DFT results

α-Ga2O3 (R-3c) containing 1.3×10²¹ cm⁻³ substitutional Nb on Ga sites (3.12% site fraction), periodic dopants in charge state q = 0, undoped lattice parameters from r2SCAN, w/o SOC / LAK on r2SCAN geometries (remark: not checked against measurements) / calculated centroid of the majority-spin Nb d-derived in-gap level, measured from the valence band maximum 3.97 eV / calculated bottom of the majority-spin Nb d level in the gap, above the valence band edge 3.96 eV / calculated top of the spin-majority Nb d states within the gap relative to the valence band maximum 3.98 eV / occupation of the in-gap Nb d level in the majority-spin channel 96 % / fraction on Nb of the majority-spin Nb d level in the gap 80 %